First-principles data

Formula, Functional, TS Hf···N distance (bond cleavage) [Å], "ν‡ (magnitude of the imaginary frequency, fixed slab) [cm-1]", net QTAIM charge on the adsorbate in the transition state [e], Zero-point energy contribution to the forward activation barrier [eV]
reaction Hf(HN(CH3)2)(N(CH3)2)3(NH2)* → Hf(N(CH3)2)3(NH2)* + HN(CH3)2* on Hf/N-terminated HfN(100), rev-vdW-DF2, 3.04, 24, -0.68, -0.05